Calculated properties

compound & space group & system & functional & remark & result \\
\hline
adsorbed F₂ on clean RuAl(110) & - & coverage 1.00 per nm², reacted: split into 2 × F (on Al and Ru), 1 F-F bond opened & rev-vdW-DF2 & - & minimum F-Al distance between adsorbate F and surface Al 1.77 Å \\
GB self-diffusion in hcp Ru (along the (10-11)[1-210] symmetric tilt GB) & - & - & PBEsol & the same calculation in r2SCAN missed its lab check & Ru vacancy migration energy along [1-210] 1.54 eV; Ru vacancy migration energy along [10-1-2] 2.49 eV; Ru SIA migration energy along [1-210] 0.98 eV \\
elemental silicon & - & In–Te defect pair (InSi–TeSi), defect charge of +1 & r2SCAN & such values missed their lab check; one k-point can split like atoms by about 0.3 eV; the frozen core may make Si's shifts 10 to 20% too large & initial-state contribution to the Si 2p XPS binding-energy shift from the pristine crystal, averaged over 3 atoms 3.1 Å from the defect centre -0.14 eV; initial-state contribution to the Si 2p XPS binding-energy shift from the pristine crystal, averaged over 3 atoms 3.3 Å from the defect centre 1.01 eV; initial-state contribution to the Si 2p XPS binding-energy shift from the pristine crystal, averaged over 5 atoms 4.1 Å from the defect centre 0.40 eV; initial-state contribution to the Si 2p XPS binding-energy shift from the pristine crystal, averaged over 3 atoms 4.8 Å from the defect centre 0.14 eV; initial-state contribution to the Si 2p XPS binding-energy shift from the pristine crystal, averaged over 3 atoms 5.1 Å from the defect centre 0.38 eV \\
the gas-phase reaction BiCl3 + HF → BiFCl2 + HCl & - & - & r²SCAN-D4//PBE0-D3(BJ) & not checked against measurements; the saddle lies below the separated products; the barrier from the reactants' complex may be much higher & enthalpy of activation at 298 K (one step, relative to separated reactants) 19.4 kJ mol⁻¹ \\
HfO2 & Pca21 & F on O's site next to N on O's site, in its lowest form at each charge & HSE06 & the supercell may bias an open shell's anisotropy; its two charges lie on unlike sites or axes; not checked against measurements & thermodynamic transition level ε(+1/0) relative to the valence band maximum at a hydrostatic volumetric strain of -1.5% 1.745 eV; thermodynamic transition level ε(+1/0) relative to the valence band maximum at a hydrostatic volumetric strain of +1.5% 1.758 eV; Fermi level above E_V at which the stable charge state changes between +1 and 0, with -2% biaxial strain in the (001) plane 1.713 eV; Fermi level above E_V at which the stable charge state changes between +1 and 0, with +2% biaxial strain in the (001) plane 1.797 eV; (+1/0) charge transition level above the VBM at -1% strain under uniaxial stress along [100] 1.721 eV; (+1/0) charge transition level above the VBM at +1% strain under uniaxial stress along [100] 1.779 eV \\
Ruddlesden-Popper Sr2SnO4 & - & stress-free, space group P42/ncm & r²SCAN+rVV10 & not checked against measurements & effective coordination number (ECoN) of Sn 6; largest tin shift from the ideal position 0.00 Å; largest oxygen shift from the ideal position 0.31 Å \\
Ba-substituted perovskite SrTiO₃ (3 Ba on Sr sites per 4 formula units) & - & lowest arrangement found, (110) film at -2% biaxial strain, space group Pmm2, pseudocubic axes a ≤ b & PBEsol & not checked against measurements; for one orientation of the dopants; the cell is polar, so this may be a frozen ferroelectric's response; omits the quantum motion that keeps real SrTiO3 non-polar; includes local shifts around the defects & ionic polarization calculated from formal charges 19.4 μC/cm² \\
gallium mononitride & - & N-on-Ga antisite (NGa), net spin moment: 0 μB for charge +2, 1 μB for charge +1, metastable defect configuration for charge +1 & HSE06 & such values missed their lab check & lattice relaxation energy in charge state +2, starting from the relaxed structure of charge state +1 0.81 eV; Huang-Rhys parameter for charge state +2, from the relaxed geometry of charge state +1 27; ħω_eff, charge state q = +2, along the +2/+1 configuration coordinate 26 meV; lattice relaxation energy in charge state +1, starting from the relaxed structure of charge state +2 0.91 eV; Huang-Rhys parameter for charge state +1, from the relaxed geometry of charge state +2 34; ħω_eff, charge state q = +1, along the +2/+1 configuration coordinate 24 meV \\
a-Si₃N₄ with 4.3 NH₂/nm² and 4.3 NH/nm² & - & reaction MeSH → SMe* + H* (by S-H scission, opening one of the surface's Si-N bonds; MeSH = methanethiol), 1.16 nm² surface unit cell, gas-phase pressure of 10 Pa & transition-state theory on rev-vdW-DF2//r²SCAN+rVV10 & this method missed its lab check on sticking probabilities; its edge-sharing tetrahedra may be unusually reactive; one patch of a glass that a learned potential made; the slab has a lower form; with estimated vibrations & activation energy for reaction out of the adsorbed state from the Arrhenius equation at 250 °C 0.62 eV; log10 k_fwd (k_fwd in s⁻¹, adsorbed reactant) at 250 °C 7.2; log k_b (base 10, backward reaction, s⁻¹) at 250 °C 8.3; log10 of the forward rate per site in s⁻¹ at 250 °C, ignoring the reverse reaction 0.4 \\
amorphous mixed oxide of indium, gallium and zinc in the atomic proportions 4:2:3 & - & In atom (bonded to 5 O; 3.22 Å from the defect) at interstitial H (charge -1; as H on metal; nearest metals Zn at 1.6 Å, Zn at 2.0 Å, Ga at 2.5 Å, In at 3.2 Å and In at 3.2 Å) & r2SCAN & such values missed their lab check, which had only other elements; a learned potential made the glass; usually not the lowest form at this charge & indium-115 quadrupolar coupling C_Q -133 MHz; EFG asymmetry parameter η 0.58 \\
second intermediate in the aqueous cleavage of the Si-Sb bond of SiH2(OH)-SbH2 (a cluster model of antimony-doped silicon) by F⁻ & - & 3 further explicit waters, etchant at 1 mol/L, associative path; at this point: with the bond broken and a new group on the center & ωB97M-V/SMD//B3LYP-D4 & - & IAO partial charge of the central Si 1.44 e; intrinsic atomic orbital (IAO) charge of the departing antimony -0.59 e; Si-F Wiberg bond order (new bond) 0.60 \\
amorphous In-Ga-Zn oxide (In:Ga:Zn = 5:1:3) & - & O atom (neighbours Zn at 1.91 Å (which has 4 O), In at 2.10 Å (5 O), Zn at 2.19 Å (5 O), In at 2.34 Å (6 O)), defect-free, quenched sample 4, 1 eV broadening, energy scale calibrated to ZnO's measured peak & r²SCAN with half a core hole & not checked against measurements; a learned potential made the glass & O K-edge XAS peak cross-section (1st of 4 peaks) 1.03 Mb; peak absorption cross section at the oxygen K edge (2nd peak out of 4) 0.80 Mb; oxygen K-edge X-ray absorption cross section at peak 3 of 4 0.65 Mb; O K-edge NEXAFS peak height (absolute cross section, 4th of 4 peaks) 0.64 Mb \\